DFT results

Task: estimate the RPBE on rescaled rev-vdW-DF2 geometries result for Cl adsorbed on Mo(111) (Cl areal density 1.9 nm⁻², minimum-energy site) (remark: the same calculation in rev-vdW-DF2 missed its lab check on pure metals).
Answer: adsorption energy of Cl from gaseous HCl with release of ½ H2(g), negative for exothermic adsorption -1.68 eV

Task: estimate the rev-vdW-DF2 on r2SCAN+rVV10 geometries result for one H2S molecule on isolated monolayer h-BN perforated by a ten-atom, two-ring pore with 8 edge atoms each passivated by one H (the two faces of the relaxed defect are inequivalent, one labelled upper) (remark: r2SCAN+rVV10 missed its lab check on the few such cases measured).
Answer: adsorption energy E_ads (upper-face physisorbed state, negative if bound) -0.255 eV

Task: estimate the HSE06-D3(BJ) on r2SCAN+rVV10 geometries result for a single CH4 molecule on freestanding single-layer 1H-MoS2 with a one-ring pore removing three Mo and three S columns (remark: r2SCAN+rVV10 missed its lab check on the few such cases measured; the empty sheet may be in a higher spin state; the well may be in a higher spin state; the molecule can also react with the sheet).
Answer: E_ads (physisorption, negative = bound) -0.500 eV

Task: estimate the r2SCAN+rVV10 result for the reaction P2(g) → P2* (adsorption of a growth species) on clean AlAs(001)-c(4×4)β (1.28 nm² cell) (remark: not checked against measurements; a bond of the slab itself opens).
Answer: energy of adsorption (negative = bound) -0.77 eV

Task: estimate the RPBE//r2SCAN+rVV10 result for the reaction GaCl(g) → GaCl* (adsorption of a growth species) on clean GaSb(110) (1.58 nm² cell) (remark: not checked against measurements).
Answer: adsorption energy E_ad (more negative means stronger binding) -0.45 eV

Q: What does RPBE on rescaled rev-vdW-DF2 geometries give for F adsorbed on Rh(100) (F areal density 1.7 nm⁻², minimum-energy site) (remark: the same calculation in rev-vdW-DF2 missed its lab check on pure metals)?
A: The adsorption energy of F from gaseous HF with release of ½ H2(g), negative for exothermic adsorption is 0.05 eV.